Simulation summary

film of cubic SrS (100) on cubic BaSnO3 (110), lattice match 3
functional: r2SCAN+rVV10
separation work: 0.733 J m⁻²
minimum atom–atom distance between film and substrate: 2.38 Å
dipole-induced potential shift at the interface: -0.514 eV

film of cubic TaC (100) on ferroelectric orthorhombic ZrO2 (100)
functional: r2SCAN+rVV10
remark: this method failed a lab check: work of separation
separation work: 2.06 J m⁻²

C2/c LaNbO4(010) on I41/a BaMoO4(112)
functional: r2SCAN+rVV10
separation work: 0.933 J m⁻²
minimum atom–atom distance between film and substrate: 2.53 Å
dipole-induced potential shift at the interface: 0.201 eV

Pm-3m SrTiO3(110) on P21/c LaTaO4(100)
functional: r2SCAN+rVV10
separation work: 1.25 J m⁻²
minimum atom–atom distance between film and substrate: 2.37 Å
dipole-induced potential shift at the interface: 0.165 eV